Computed values

* H-terminated Si(111) (one H per surface Si atom), etch step (*Si)2SiBr2 → the surface without it + SiBr2(g) (SiBr2 leaving; once the site has reacted with 1 HBr), simulation cell of 1.15 nm²: rev-vdW-DF2//r2SCAN+rVV10 (remark: r2SCAN+rVV10 missed its lab check on barriers; the saddle may be that of another motion) activation barrier 2.26 eV, reverse barrier height measured from the adsorbed product state 0.17 eV, overall activation energy (maximum energy rise from any state to any later state, desorption included) 2.70 eV
* diamond-cubic germanium, substitutional cobalt atom (CoGe), at the measured lattice, charge -2, spin 3/2, about Td symmetry, nucleus: Ge with 1 Co at 2.35 Å and 3 Ge at 2.45 Å, 2.35 Å from the atom with the most spin, mean of 4 alike: HSE06 hybrid DFT (remark: the isotropic part lacks core polarization) smallest-magnitude principal value of the ⁷³Ge hyperfine tensor -8.58 MHz, intermediate-magnitude principal value of the ⁷³Ge hyperfine tensor -8.98 MHz, ⁷³Ge A-tensor eigenvalue of largest magnitude -8.98 MHz
* indium gallium oxide (amorphous, 1 In per 2 Ga), O atom (bonded to 2 In and 2 Ga at 1.87 to 2.34 Å), melt-quench model no. 5, without defects: LAK on r2SCAN geometries (remark: such values missed their lab check; a learned potential made the glass) ¹⁷O quadrupole coupling C_Q (eQV_zz/h) -2.66 MHz
* gaseous SiCl2(OH), name: dichloro(hydroxo)silicon: binary-encounter-Bethe (BEB) theory on G0W0 levels//ωB97X-D3(BJ) (remark: not checked against measurements) electron-impact TICS at 10 eV 0.0801 Å², electron-impact TICS at 12 eV 0.272 Å², electron-impact TICS at 15 eV 1.47 Å², electron-impact TICS at 20 eV 4.14 Å², electron-impact TICS at 30 eV 7.84 Å², electron-impact TICS at 50 eV 10.9 Å²